Simulation summary

Compound	System	Functional	Remark	Reaction energy of the ligand's uptake [eV]
(10-10) LaCl3 surface	reaction La* + TMEDA(g) → La(TMEDA)* (TMEDA = tetramethylethylenediamine) at a top La atom (originally bonded to 8 Cl), 1.96 nm^2 surface supercell	HSE06-D3(BJ)//r2SCAN+rVV10	not checked against measurements; a state may be metastable	-1.30
MgF2(110)	reaction Mg* + F* + H2(g) → MgH* + HF(g) at a top Mg atom (originally bonded to 5 F), 1.58 nm² cell	HSE06-D3(BJ)//r2SCAN+rVV10	not checked against measurements; a state may be metastable	2.34